Calculated properties

O_i⁰ in Sn2Si4CGe5 (R3, no. 146) (pure-element reservoirs, 24-atom supercell) was studied in r2SCAN meta-GGA, where its formation energy equals -3.07 eV.
V_C⁰ in CSi7 (P-4m2, no. 115) (32-atom supercell, C-rich conditions) was studied in PET-OMat-S (machine-learned potential), where its formation energy equals 0.78 eV.
V_Ca⁰ (next to 6 Ca and 9 Ga) in Ca3Ga5 (P21/m, no. 11) (32-atom supercell, Ga-rich conditions) was studied in r2SCAN meta-GGA, where its formation energy equals 0.86 eV.
V_O⁰ (next to 1 Si) in Zn2Si3O8 (C2/m, no. 12) (pure-element reservoirs, 39-atom supercell) was studied in HSE06 hybrid DFT, where its formation energy equals 4.21 eV.